First-principles data

Within r2SCAN meta-GGA, Sr2YZn6 (P6/mmm) is found to have an interband contribution to ε2 at 0.5 eV of 50, an interband contribution to ε2 at 0.75 eV of 32, an interband contribution to ε2 at 1 eV of 27, an interband contribution to ε2 at 1.25 eV of 23, an interband contribution to ε2 at 1.5 eV of 15 and an interband contribution to ε2 at 2 eV of 7.1.